Simulation summary

1. Pd12Au6Sn (space group R-3, No. 148), (0001) surface: r2SCAN (remark: on (0001), next to Pd) r2SCAN H2O* dissociation barrier 1.15 eV, r²SCAN barrier height Eb for dissociative chemisorption of gaseous H2O 0.72 eV, EFS(H2O dissociation, adjacent fragments, r²SCAN) 0.03 eV, r2SCAN transition-state energy for H2O dissociation 0.725 eV
2. tetrapalladium sulfide (space group P-42_1c, No. 114), (112) surface: r2SCAN (remark: on the Pd side of (112), next to Pd) r2SCAN H2O* dissociation barrier 1.01 eV, r²SCAN barrier height Eb for dissociative chemisorption of gaseous H2O 0.50 eV, EFS(H2O dissociation, adjacent fragments, r²SCAN) -0.14 eV, r2SCAN transition-state energy for H2O dissociation 0.504 eV
3. Tm5MgIn3 (space group P63/mcm), (10-10) surface: r2SCAN (remark: on the Tm side of (10−10), next to Tm) r2SCAN H2O* dissociation barrier 0.24 eV, EFS(H2O dissociation, adjacent fragments, r²SCAN) -3.07 eV, r2SCAN transition-state energy for H2O dissociation -0.794 eV
4. ordered Ta0.25Nb0.75C (space group Cmmm, No. 65), (201) surface: r2SCAN (remark: on (201), O next to Ta, H to C and Ta) r2SCAN H2O* dissociation barrier 0.58 eV, r2SCAN transition-state energy for H2O dissociation -0.028 eV
5. Zr3N2 (space group Immm, No. 71), (100) surface: r2SCAN (remark: on (100), nearest to Zr) r2SCAN H2O* dissociation barrier 0.06 eV
6. Hf2ZrAlN (space group Cmcm, No. 63), (130) surface: r2SCAN (remark: on (130), next to Hf) r2SCAN H2O* dissociation barrier 0.35 eV, r2SCAN transition-state energy for H2O dissociation -0.655 eV
7. D019 Mn3Ga (space group P6_3/mmc, No. 194), (10-10) surface: r2SCAN (remark: on (10−10), next to Mn) r2SCAN H2O* dissociation barrier 0.86 eV, r²SCAN barrier height Eb for dissociative chemisorption of gaseous H2O 0.26 eV, EFS(H2O dissociation, adjacent fragments, r²SCAN) -0.73 eV, r2SCAN transition-state energy for H2O dissociation 0.259 eV
8. B1 zirconium nitride, (100) surface: r2SCAN (remark: on (100), O next to Zr, H to N and Zr) r2SCAN H2O* dissociation barrier 0.21 eV, r2SCAN transition-state energy for H2O dissociation -0.446 eV